Simulation summary

formula; space group; case; theory; remark; result
chalcopyrite-type LiN2P; -; -; GLLB-SC; -; conduction-band effective mass 0.49 m0
CdMg3O6Zn2; No. 156; -; HSE06; doubtful: it includes the strain energy of another functional's geometry; E_form -2.04 eV per atom
LaS2Te2Tl2Y; No. 10; -; r2SCAN; -; "hole conductivity effective mass (directional harmonic mean) 0.263 m0; highest Gamma-point phonon wavenumber of the calculated cell 223.2 cm⁻¹"
RbHS; P21/m; -0.75% biaxial strain in the (010) plane; r2SCAN; -; static dielectric constant ε_0 5.7
AgCuHgS4Sn; No. 82; (100)-plane biaxial strain: +0.5%; MACE-MPA-0 (machine-learned potential); -; "E_strained − E_unstrained 0.144 meV per atom; average in-plane normal stress (+ tensile, − compressive) 0.196 GPa"
epsilon-Au3In; -; (001)-plane biaxial strain: -1.5%; HSE06; -; calculated VBM–CBM gap 0.00 eV
Al3AsPSb; No. 20; -; r2SCAN; -; E_form -0.51 eV per atom
GeRb2SeTe; No. 11; at the lattice parameters of K2GeSeTe; DD-RSH-CAM; -; calculated lowest direct bandgap 2.168 eV
Ru6Sn3TaZr2; No. 65; -; PBEsol; -; near-Fermi-level density of states (DOS, window half-width ≈ 0.4 eV) 0.519 states/eV per atom
LiCdInSe3; Cm; +1.2% biaxial strain in the (001) plane; r2SCAN; -; "lowest optical phonon frequency at Γ (imaginary shown as negative) 48.50 cm⁻¹; one-third of the trace of the high-frequency dielectric tensor 5.747; directionally averaged long-wavelength refractive index 2.397"
CaLiPdZn; No. 160; -; PET-MAD-S 1.6 (machine-learned potential); -; cell volume per atom 20.4 Å^3/atom
MnSi2V; No. 216; -; r2SCAN; doubtful; "density ρ 5.378 g/cm^3; mean nearest-neighbor separation 2.533 Å; unit cell dimension a 5.850 Å; ⟨d_NN⟩ (Si site, 8-fold coordination) 2.533 Å"
In2S4Sc; No. 74; -; r2SCAN; -; "unit cell dimension a 7.654 Å; cell parameter along the b axis 7.733 Å; cell parameter along the c axis 11.04 Å; density ρ 4.094 g/cm^3; mean nearest-neighbor separation 2.571 Å; average bond length from Sc to its 6 closest atoms 2.606 Å"
TiW3; C2/m; -; PBEsol+DMFT; -; "long-time d-shell moment in the paramagnet (maximum over sites) 0.113 μ_B; max. instantaneous d moment 1.585 μ_B; quasiparticle mass renormalization 1.050"
MnGa2; P4/mmm; -; LDA; -; cell volume per atom 14.9 Å^3/atom
YCuOSe; P4/nmm; -; PET-OMat-S (machine-learned potential); -; bulk modulus 80 GPa